DFT results

WMo2S2Se4 (space group Cm) was studied in PBE0, where its calculated smallest direct gap equals 2.668 eV.
Within DD-r2SCANH, Cs2YScSe4 (space group P-3m1) (+3.6% biaxial strain in the (11-20) plane, other dimensions held) is found to have a calculated band gap of 2.90 eV.
Sc2ZnSb4 (space group P-4m2) (+0.8% biaxial strain in the (001) plane) was studied in PET-MAD-S 1.6 (machine-learned potential), where its energy relative to the unstrained cell equals 0.985 meV/atom and its mean in-plane stress, positive in tension equals 0.820 GPa.
Within r2SCAN+D3(BJ), C12H14N4O6Zn (space group P-1) (at 0.5 GPa) is found to have a mean electron effective mass of 1.68 m_e.
Within DFT-LDA, SrLi2Pt (space group Cmcm) is found to have a volume of 21.2 Å³/atom.
Within HSE, GeSe2 (space group I-42d) (+0.8% biaxial strain in the (001) plane) is found to have a mean electron effective mass of 0.68 m_e.
Within r²SCAN, Fe6PtPd (space group Cm) (remark: doubtful: it relaxed to a cell whose proportions differ from the given one's by over 8%) is found to have a formation energy of -0.08 eV/atom.
Within GGA-PBEsol, V2GaS4 (space group I41/amd) (+1% uniaxial strain along [110]) is found to have a net magnetic moment of 0.00 μB/atom.
Within AM05, TiFeN (space group P4/nmm) (remark: doubtful: it includes the strain energy of another functional's geometry) is found to have a formation energy of -1.26 eV/atom.
AlInGa2PSb3 (space group P1) (P1 order with 50% unlike pairs) was studied in PET-MAD-S 1.6 (machine-learned potential), where its energy relative to the Pm order equals -1.871 meV/atom.
Within r2SCAN+rVV10, Sr2PdAuIn4 (space group Amm2) is found to have a calculated band gap of 0.00 eV.
Within GAM, Li3LaAg4 (space group R-3m) is found to have a calculated band gap of 0.00 eV.
Al7As4Sb3 (space group R3) was studied in r²SCAN, where its bulk modulus equals 66 GPa.
Ba2CuO3 (space group Immm) (-1.6% biaxial strain in the (001) plane) was studied in GGA-PBEsol, where its volume equals 16.2 Å³/atom.
HgZn4As3 (space group R-3m) (on the lattice of NaZn4As3) was studied in vdW-DF-C09, where its density of states within about 0.2 eV of the Fermi level equals 0.270 states/eV per atom.
In3GaAs3Bi (space group P4/mmm) was studied in HSE, where its calculated band gap equals 0.00 eV.
ordered TlGaSe1.5S0.5 (space group Fmm2) was studied in DFT-LDA, where its hole mass (harmonic mean over directions) equals 0.631 m_e.
FeZnZr2O6 (space group R3) was studied in PET-OMat-S (machine-learned potential), where its bulk modulus equals 148 GPa.
Within r2SCAN+rVV10, IrCo6Pt (space group P-6m2) is found to have a formation energy of -0.06 eV/atom.
LaMn2SiGeC (space group P4mm) was studied in GGA-PBEsol (remark: without LO-TO splitting), where its highest zone-center phonon frequency equals 489 cm-1.
Within GGA-PBEsol, ordered CuIn0.25Ga0.25Al0.5S2 (space group Amm2) (-1% uniaxial strain along [100]) is found to have a hole mass (harmonic mean over directions) of 0.413 m_e, an energy relative to the unstrained cell of 0.617 meV/atom and a uniaxial stress, positive in tension of -0.970 GPa.
Within MACE-MPA-0 (machine-learned potential), RhNi2Cu5 (space group C2/m) is found to have a shear modulus (Hill average) of 59.75 GPa, a Young's modulus (Hill average) of 158.7 GPa, a Poisson's ratio (Hill average) of 0.328, a longitudinal speed of sound in a polycrystal of 5.018 km/s, a transverse speed of sound in a polycrystal of 2.539 km/s and an elastic Debye temperature of 369.6 K.
Within r²SCAN, MoCr4Al (space group F-43m) (+1.5% uniaxial strain along [110]) is found to have a volume of 12.7 Å³/atom.
Within HSE, Cu2TiSeTe2 (space group Cmc21) (-1.5% uniaxial strain along [010], other dimensions held) is found to have a calculated band gap of 0.00 eV.